Computed values

Q: What does r2SCAN meta-GGA give for Ir2BeAl (P4/mmm)?
A: The calculated band gap is 0.00 eV.

Q: What does r2SCAN+rVV10 give for Cd3GaSb3 (Pna21)?
A: The formation energy from the elements is -0.02 eV atom⁻¹.

Task: estimate the r2SCAN meta-GGA result for AlB2-type CaGa2 (P6/mmm).
Answer: volumetric mass density 4.35 g/cm3, formation energy with respect to competing phases 20 meV per atom, atomisation energy per atom 3.17 eV atom⁻¹ and density of states at the Fermi energy 0.45 per eV per atom

Task: estimate the r2SCAN meta-GGA result for Ag3Cu2F7 (Cmmm).
Answer: formation energy from the elements -1.47 eV atom⁻¹